Calculated properties

Calculations on an O atom (bonded to 3 In and 1 Ga at 1.88 to 2.61 Å) in amorphous InGaZnO_x (In/Ga/Zn molar ratio 4/1/1) (sample 6, generated by quenching, no defect introduced) with r²SCAN (remark: such values missed their lab check; a learned potential made the glass; the sign means little, as η is near 1) yield a quadrupole coupling C_Q of ¹⁷O of 2.02 MHz and a field-gradient asymmetry η of 0.95.